Q: What does DFT (r2SCAN) give for CoEuOS [P6_3mc]?
A: The spontaneous magnetization is 0.68 T and the spin polarisation at the Fermi level is 100 %.

Q: What does DFT (r2SCAN) give for CoIrZn [I4mm]?
A: The spontaneous magnetization is 0.72 T and the spin polarisation at the Fermi level is -12 %.

Q: What does DFT (r2SCAN) give for CaCo6Sb4 [P-6m2]?
A: The spontaneous magnetization is 0.42 T and the spin polarisation at the Fermi level is -14 %.

Task: estimate the DFT (r2SCAN) result for Na2MnScSe4 [P2/m].
Answer: spontaneous magnetization 0.26 T and spin polarisation at the Fermi level 100 %

Task: estimate the DFT (r2SCAN) result for AlNi2Pt [I-4m2].
Answer: spontaneous magnetization 0.23 T and spin polarisation at the Fermi level -76 %

Task: estimate the r2SCAN+U result for Ag3Ni4O12Y [Im-3].
Answer: spontaneous magnetization 0.23 T and spin polarisation at the Fermi level 100 %

Q: What does DFT (r2SCAN) give for Fe3Ta2Zr [P4/mmm]?
A: The spontaneous magnetization is 0.17 T and the spin polarisation at the Fermi level is -4 %.

Q: What does r2SCAN+rVV10 give for Cr3Se4 [P-3m1]?
A: The spontaneous magnetization is 0.84 T and the spin polarisation at the Fermi level is 100 %.

Q: What does DFT (r2SCAN) give for CTaTi [P3m1]?
A: The spontaneous magnetization is 0.15 T and the spin polarisation at the Fermi level is -36 %.

Q: What does r2SCAN+rVV10 give for Ba2SSb2Sc2 [I4/mmm]?
A: The spontaneous magnetization is 0.064 T and the spin polarisation at the Fermi level is 42 %.

Task: estimate the DFT (r2SCAN) result for KGeH2F8 [P-1].
Answer: spontaneous magnetization 0.073 T

Q: What does r2SCAN+rVV10 give for PuSe6Tl3Y2 [C2/m]?
A: The spontaneous magnetization is 0.17 T.

Q: What does DFT (r2SCAN) give for Ce2GdPb3Pt3 [Amm2]?
A: The spontaneous magnetization is 0.51 T and the spin polarisation at the Fermi level is 29 %.

Task: estimate the DFT (r2SCAN) result for Al3LaY5 [P-62m].
Answer: spontaneous magnetization 0.090 T and spin polarisation at the Fermi level 17 %

Task: estimate the DFT (r2SCAN) result for LuFe2Si2 [I4/mmm].
Answer: spontaneous magnetization 0.77 T and spin polarisation at the Fermi level 4 %

Task: estimate the DFT (r2SCAN) result for Zr4PtAu3 [Cm].
Answer: spontaneous magnetization 0.030 T and spin polarisation at the Fermi level 10 %